Measurements on YN (Fm-3m) find a band gap of 1.5 eV. B1 yttrium nitride was studied in HISS, where its computed largest energy gap near the Fermi level equals 1.611 eV and its computed occupied-unoccupied gap equals 1.611 eV.
A two-dimensional (2D) nanosheet of Hf3TiS4Se4 was studied in PBEsol, where its IP equals 5.6 eV.
Ba2RuN2 [I4/mmm, #139] was studied in HSE06, where its computed largest energy gap near the Fermi level equals 0.295 eV and its computed occupied-unoccupied gap equals 0.295 eV.
Within LDA, Pt6In8Si [R-3, #148] (remark: doubtful: it includes the strain energy of another functional's geometry) is found to have a ΔEf of -0.5 eV/atom.
TaVMoC2(11-20) surface [R3m, #160] (d_slab = 4.5 Å) was studied in N12, where its workfunction equals 3.5 eV.
The (110) surface of K2Pd2CoS4 [Fmmm] (5.3 Å film) was studied in HSE06, where its computed band-gap energy equals 1.0 eV.
Within HSE06+D3(BJ), HoSI [Pmmn, #59] is found to have a maximum spin magnetic moment on a single atom of 3.997 μ_B.
BaPdAgZn [R3m, #160] was studied in r2SCAN, where its electronic density of states near the Fermi level (within about 0.4 eV) equals 0.378 states/eV per atom.
Sc12SbAsSe10 [C2/m, #12] was studied in PBEsol, where its ΔEf equals -1.6 eV/atom.
The (010) surface of MnAl2 [Fddd] (9.8 Å film) was studied in PBEsol, where its magnetization M equals 0.6 μ_B/atom.
Within r2SCAN, PbBrI(110) surface [Pnma, #62] (d_slab = 10.0 Å) is found to have a computed band-gap energy of 3.0 eV.
Au replacing Ag (site 5 of 5) in Co4Ag5Cu3 [P3m1, #156] (with 5% gold) was studied in r2SCAN, where its length of lattice vector a equals 2.707 angstrom, its c lattice constant equals 26.29 angstrom, its mean distance between the dopant and its 12 nearest neighbours equals 2.842 angstrom and its relative variation of the volume per atom equals 0.234 %.